Computed values

bare Cu(111) versus amorphous SiO2 with 4.1 OH per nm², initial uptake of HfCl4 after the inhibitor acetic acid (100 Pa; a layer with a one-molecule gap in each cell wherever it stays), precursor at 10 Pa | transition-state theory on r2SCAN+rVV10 (no better than guessing on published processes) (remark: this method missed its lab check on sticking probabilities; first steps on ideal surfaces, not a film's selectivity; one patch of a glass that a learned potential made; the slab has a lower form; this approach missed its lab check on selectivity; uptake on Cu(111) is rough; uptake on SiO2 may be too low) | log10 of the uptake rate on Cu(111) over that on SiO2 (150 °C) 0.0 | log10 of the uptake rate on Cu(111) over that on SiO2 (250 °C) 0.2